r²SCAN+rVV10 predicts that tricarbonyl(trimethylenemethane)ruthenium adsorbed on a full inhibitor layer of aniline (bound by aniline → C6H6N* + ½ H2; 1.9 per nm²) on clean Ru(0001) (A = 1.57 nm² per cell) has a shortest distance from the molecule's C to the surface's Ru of 1.94 Å, a height of the precursor's Ru above the undisturbed layer's top heavy atom of 0.1 Å and a net Bader charge of the adsorbed molecule of -1.50 e.